Simulation summary

ZnSnF4 (C2/c)
functional: DFT-r2SCAN
average Bader volume of Zn: 8.9 Å³
average Bader volume of Sn: 19.9 Å³
average Bader volume of F: 13.9 Å³

N2 Sb1 Ti4 Zn1 (P-6m2)
functional: DFT-r2SCAN
DOS at EF: 0.67 per eV per atom

Ti2IrPdCu2In2 (P-4m2)
functional: DFT-r2SCAN
spectral reflectance R(λ) at 450 nm: 43 %
spectral reflectance R(λ) at 550 nm: 47 %
spectral reflectance R(λ) at 633 nm: 52 %
spectral reflectance R(λ) at 650 nm: 53 %

Gd1 O4 Pu1 (I4_1/amd)
functional: DFT-r2SCAN
magnitude of ms(Gd) with SOC: 6.84 μB
magnitude of ms(Pu) with SOC: 2.79 μB
net spin magnetisation including spin-orbit coupling: 9.84 μB per formula unit

In1 Ir2 Rh1 Sn2 Y3 (Amm2)
functional: DFT-r2SCAN
calculated bandgap: 0.00 eV

Hf1 P2 S6 (Fdd2)
functional: r²SCAN+rVV10
zz component of the Hf electric-field-gradient tensor in its principal axis system: -6.35 ×10²¹ V/m²
electric field gradient asymmetry η at the hafnium nucleus: 0.76
absolute value of the nuclear quadrupole coupling constant of hafnium: 517 MHz
highest NQR transition frequency for Hf: 104 MHz
zz component of the P electric-field-gradient tensor in its principal axis system: 0.56 ×10²¹ V/m²
electric field gradient asymmetry η at the phosphorus nucleus: 0.89

C16H20INO2 (P-1)
functional: r²SCAN+rVV10
enthalpy of formation: -0.17 eV atom⁻¹

Li5SnAs3 (C2/c)
functional: DFT-r2SCAN
Sn–As nearest-neighbor distance: 2.57 Å
Li–As nearest-neighbor distance: 2.61 Å